Calculations on orthorhombic Pb₃Zr₂TiO₉ (space group Amm2, #38) with SevenNet-l3i5+D3(BJ) (machine-learned potential) (remark: without LO-TO splitting) yield a maximum zone-center phonon frequency (no LO-TO splitting) of 758 1/cm.
With PET-OMat-S (machine-learned potential), we obtain for hexagonal ZrNbN₂ (space group P-6m2, #187) (uniaxial strain ε = +3% along [11-20]) (remark: without LO-TO splitting) a maximum zone-center phonon frequency (no LO-TO splitting) of 627 1/cm.
With PET-OMat-S (machine-learned potential), we obtain for orthorhombic TaMoGeSi₃ (space group Amm2, #38) (remark: without LO-TO splitting) a maximum zone-center phonon frequency (no LO-TO splitting) of 364 1/cm.
With MACE-MPA-0 (machine-learned potential), we obtain for trigonal Al₃As₂Sb (space group P3m1, #156) (remark: without LO-TO splitting) a maximum zone-center phonon frequency (no LO-TO splitting) of 347 1/cm.